Simulation summary

When unstrained HfO2 (phase not stated) is measured, the smallest direct gap is 5.9 eV.
Q: What does LDA give for o-hafnium oxide [Pca2_1] (-1% biaxial strain parallel to (001))?
A: The theoretical minimum direct energy gap is 4.521 eV.